Simulation summary

When a surface O atom (bonded to H and Al, and to Zn of the adsorbate; 0.5 Å below the adsorbate-free surface's top heavy atom) beside the adsorbed product of the step O-H* + ZnEt2 → O-ZnEt* + C2H6 on amorphous Al2O3 with 7.2 OH groups/nm² (areal coverage of 0.90 per square nanometer) is calculated with r2SCAN ΔSCF on r2SCAN+rVV10 geometries (remark: its lab check passed, but had no case like this; one small patch, and a learned potential made the glass; the surface is metastable, as it has a lower form; the product may have lower forms), the O 1s BE (vs. E_vac of the adsorbate-free surface, one-point calibration to experiment) is 537.65 eV, the ΔEB(O 1s) relative to the substrate line is 1.62 eV, the ΔBE_initial(O 1s) vs. substrate peak is 0.96 eV and the final-state contribution to the O 1s core-level shift relative to the substrate peak is 0.66 eV.